Computed values

crystal; space group; case; functional; remark; result
gaseous PH2Br; -; name: bromophosphine; PBE0-D3(BJ)//ωB97X-D3(BJ); -; ionisation energy (vertical) 9.82 eV
the gas-phase ion-pair formation e⁻ + BMeF2 → BMeF⁺ + F⁻ + e⁻; -; -; ωB97M-V//ωB97X-D3(BJ); not checked against measurements; thermodynamic threshold energy at 0 K 10.87 eV
N-adsorbed Cu(111) (θ = 18.2 N/nm², initially adsorbate-free surface); -; reaction 1/2 N2(g) → N(surface), lateral cell area of 0.66 nm²; RPBE//r²SCAN+rVV10; "r2SCAN+rVV10 missed its lab check; a rebuilt layer, which a real surface needn't reach"; "average ΔE of reaction over the coverage range from zero to the present coverage 1.60 eV; mean energy change of the reaction on going from 13.7 nm⁻² to this coverage 1.85 eV"
0.25 ML O(hcp)/Ru(0001)-(2×2); -; "F atom (in a molecule with no bond to the surface; bonded to Cl; F-Cl 1.67 Å) of intact adsorbed ClF3, θ = 0.99 nm⁻²"; r²SCAN ΔSCF on r²SCAN+rVV10 geometries; "not checked against measurements; partly dissociated, with a bond stretched by over 18%; at best metastable, as a reacted form is lower; a charge-transfer final state, so the main line may lie higher"; "F 1s core-electron binding energy (CEBE) shift vs. isolated ClF3 (F attached to Cl, 1.71 Å from the adjacent heavy atom), with the work function of the surface without adsorbate added -3.54 eV; final-state (screening) part of the F 1s shift (relative to F bonded to Cl in gaseous ClF3, 1.71 Å from its heavy neighbour, after adding the adsorbate-free surface's work function) -4.38 eV"
amorphous InGaZnO4 cooled from the melt at 3 K/ps; -; "O atom (bonded to 1 In, 2 Ga and 1 Zn; 3.20 Å from the defect) at an O vacancy holding one H (charge -1; as H on metal; the missing O was bonded to 3 In; nearest metals In at 1.6 Å, In at 2.1 Å, In at 2.2 Å, Ga at 2.9 Å and Ga at 3.5 Å)"; HSE06 on r²SCAN geometries; "such values missed their lab check; a learned potential made the glass; metals trap two of the electrons, and in HSE06 such forms are almost never as stable as charge +1"; C_Q(¹⁷O) -1.76 MHz
SiHF2* → SiHF* + F* on Rh(111); -; -; r²SCAN+rVV10//rev-vdW-DF2; "not checked against measurements; the slab's lower magnetic state isn't used"; reaction energy E_rxn, non-interacting separate adsorbates 0.87 eV
unsupported 8-cation-layer (110) slab cleaved from ferroelectric o-HfO2 (Pca21); -; polar c axis, coverage of 4 H2O per 36 Å² on each face; r²SCAN+rVV10; "not checked against measurements; some molecules are loosely bound and turn easily; sensitive to the arrangement of H; the k-mesh can miss a band edge"; "mean ionization potential (IP) of the top and bottom surfaces 6.79 eV; electron affinity E_vac − E_C (avg. of both sides) 1.72 eV; theoretical electronic band gap (counting any surface states) 5.1 eV"
SiMe3(NHSiMe3) adsorbed on bare θ-TaN(0001), ending in Ta; -; coverage 1.12 per nm², reacted: split into Si2C5H16N (on Ta), CH2 (on Ta) and H (on Ta), 1 Si-C and 1 C-H bonds opened; vdW-DF2; "the same calculation in r2SCAN+rVV10 missed its lab check; the surface is metastable, as it has a lower form; other products may be lower"; ΔE_ads, reactive, from the gas phase (exothermic < 0) -2.85 eV
rutile TiO2 with 2 Ga for Ti and 1 O vacancy in 8 formula units; -; lowest arrangement found, (101) film clamped to the lattice of MoO2, space group P1, the ideal rutile cell's axes, single domain at 0 K and fixed strain; GGA-PBEsol; "the same calculation in r2SCAN+rVV10 missed its lab check; for one orientation of the dopants; undoped rutile TiO2 comes out much too soft"; "large-signal out-of-plane permittivity over ±1 MV/cm 49.9; induced out-of-plane polarisation at a field of 1 MV/cm, in the stiffer sense 4.18 μC/cm²; stored energy density at an out-of-plane field of 1 MV/cm in the stiffer direction 2.07 J/cm³"
hydroxylated α-Al2O3(0001) slab carrying 15.3 bridging OH groups per square nanometer of surface; -; "C atom (in C3H8AlO2; bonded to H, O and 2 C) of the adsorbed product of the step O-AlMe(OiPr)* + H2O → O-Al(OH)(OiPr)* + CH4 (earlier: AlMe2(OiPr) monomer binds at O-H and loses Me as CH4), θ = 0.73 nm⁻²"; HSE06 ΔSCF on r²SCAN+rVV10 geometries; "its lab check passed, but had no case like this; the product may have lower forms"; carbon 1s ionisation energy referred to the adsorbate-free surface's vacuum level after calibration against a single measured line 290.55 eV
anosovite-type N5Ta3; -; Sn atom occupying a Ta lattice site, Wyckoff position 8f, coordinated by 6 N at 2.09 Å on average; DD-RSH-CAM; this method missed its lab check; "(3+/-) charge transition level above the VBM 0.73 eV; (3+/-) charge transition level below the CBM 1.57 eV"
a free-standing (101) film of 8 cation layers cut from polar orthorhombic (Pca21) Hf0.5Zr0.5O2; -; polar axis c, Hf and Zr in alternate planes, with 3 × (O replaced by 2 F) on each face per 37 Å² cell; r²SCAN+rVV10; not checked against measurements; Δd_7,8/d_bulk (cation layers counted from the positive-polarization face) -5.7 %
pair of neutral Mg and Pb atoms in vacuum; -; lowest-lying state found, central collision (b = 0), energy in the centre-of-mass frame; scalar-relativistic CCSD(T); not checked against measurements; closest-approach distance at 3000 eV 0.392 angstrom
Si; -; substitutional Rh, N↑ − N↓ equivalent to 1 μB at q = 0 and 0 μB at q = -1; r²SCAN; such barriers missed their lab check, and real ones can be far lower; "classical electron trapping barrier from configuration-coordinate potential energy curves, defect charge 0 before capture 0.02 eV; Marcus barrier for conduction-band electron capture by the 0 charge state 0.02 eV; ΔE_b for h⁺ capture (Marcus), initial charge state -1 0.55 eV"
gaseous SnH2⁻; -; doublet, anion of: tin dihydride; ωB97X-D3(BJ); -; energy of zero-point vibrations 0.245 eV
amorphous indium zinc oxide (5:1 In:Zn) with one O replaced by F; -; O position with first-shell Zn at 1.97, 2.01 Å and In at 2.16, 2.18 Å in the undefected host, E_F at the CB minimum, (1/2)F2 and (1/2)O2 as energy references; HSE06 (relaxed in HSE06); "a learned potential made the glass; not checked against measurements; one site in one model"; "formation energy in charge state +1 -1.38 eV; formation energy in charge state -1 1.12 eV"
amorphous In-Ga-Zn oxide (In:Ga:Zn = 10:1:1); -; "In atom (bonded to 6 O; 3.62 Å from the defect) at interstitial H (charge +1; as a hydroxyl; nearest metals Zn at 2.2 Å, In at 2.6 Å, In at 2.7 Å, In at 2.8 Å and In at 2.9 Å)"; HSE06 on r²SCAN geometries; "such values missed their lab check, which had only other elements; a learned potential made the glass"; C_Q (e²qQ/h) of ¹¹⁵In 139 MHz
α-quartz SiO2(0001) with 9.7 F per nm²; -; etch step (*O)2SiF2 + COF2(g) → (*O)SiF3 + *OCOF (COF2 breaking the Si-O back bond), 1.44 nm² cell; HSE06-D3(BJ)//r²SCAN+rVV10 with a CCSD(T) cluster correction; not checked against measurements; "binding energy of the reactant to the surface (negative if bound) -0.22 eV; reaction energy ΔE_r (product relative to isolated reactants) 0.64 eV"
TiI(ads) → Ti(ads) + I(ads) on mixed N/Ti-terminated TiN(100); -; -; RPBE//rev-vdW-DF2; the top lies below the separated reactants or products; barrier height from the adsorbed reactant to the transition state 0.99 eV
amorphous Ga-Zn oxide (Ga:Zn = 1:2); -; "O atom (bonded to 1 Ga and 2 Zn; to 1 Ga and 3 Zn without the defect; 3.98 Å from the defect) at interstitial H (charge +1; as a hydroxyl; nearest metals Zn at 2.5 Å, Zn at 2.7 Å, Zn at 2.8 Å, Ga at 2.8 Å and Ga at 3.1 Å)"; r²SCAN; "such values missed their lab check; a learned potential made the glass; includes a lasting rearrangement of the glass"; "C_Q(¹⁷O) -3.44 MHz; asymmetry η_Q of the quadrupole coupling tensor 0.82"
bare (110) face of tungsten; -; "reaction [C5H7O2]* + Mo(NMe2)4 → NMe2* + [C5H7O2]Mo(NMe2)3* (Mo(NMe2)4 = tetrakis(dimethylamido)molybdenum) at a full inhibitor layer of acetylacetone (enol) (bound by Hacac → C5H7O2* + ½ H2; 2.7 per nm²), less one molecule per cell,, lateral cell area: 1.48 nm²"; r²SCAN+rVV10; "not checked against measurements; from a constrained structure, not a true saddle"; "transition-state energy relative to the separated reactants 1.38 eV; activation barrier from the adsorbed state 2.52 eV"
zinc-blende SiGe; F-43m; interstitial Cu, an ordered alloy, charge 0, spin 1/2, about Td symmetry, nucleus: Si with 4 Ge at 2.40 Å, 9.9 Å from the atom with the most spin, mean of 12 alike; HSE06; "probably depends on the cell's size; the isotropic part lacks core polarization"; "weakest principal silicon-29 hyperfine coupling -3.59 MHz; middle principal silicon-29 HFC value by magnitude -3.77 MHz; ²⁹Si A-tensor eigenvalue of greatest magnitude -4.85 MHz"
H2O2(aq) + Zn(OH)(OSn(OH)3)(H2O)2(aq) → Sn(OH)3(OOH)(aq) + Zn(OH)2(H2O)2(aq); -; 1 mol dm⁻³ in pure water, undissociated forms, no explicit solvent; LC-ωPBE-D3(BJ)/SMD//B3LYP-D4; checked against only a few measurements; Δ_rG(25 °C) 20.9 kJ mol⁻¹
Hf2Rh; Fd-3m; r2SCAN structure; LAK; -; average Fermi velocity 2.38 ×10⁵ m/s